Computed values

Compound, Space group, Theory, Volume [Å^3/atom]
Cu2CaP2, #164, SCAN+rVV10, 17.0
BaTeSeS, #25, PET-OMAD-S (machine-learned potential), 28.8
Sn2ZrHfO8, #71, MACE-MPA-0 (machine-learned potential), 12.9
AlMn, #221, SCAN+rVV10, 13.7